DFT results

Task: estimate the r2SCAN result for an In atom (bonded to 5 O; 3.04 Å from the defect) at interstitial H (charge -1; as a hydroxyl; nearest metals Ga at 2.4 Å, In at 2.6 Å, Ga at 2.8 Å, In at 3.0 Å and In at 3.1 Å) in amorphous indium gallium oxide with an atomic In:Ga ratio of 2:1 (remark: not checked against measurements; a learned potential made the glass; metals trap two of the electrons, and in HSE06 such forms are almost never as stable as charge +1; without the cell's charged background, about 0.2 eV higher per unit of positive charge; with the core hole its sign may differ).
Answer: initial-state ΔBE(In 1s) vs. the In mean in the defect-free film 0.11 eV and initial-state In 1s core-level shift (CLS) from the same atom's binding energy in the pristine structure 0.02 eV